Computed values

hybrid DFT (HSE06) gives NdZnSbO (P4/nmm, no. 129) (temperature: 300, grain: 20) a BTE-predicted c-direction phonon thermal conductivity κph at 300 K in HSE06 of 2.05 W m-1 K-1.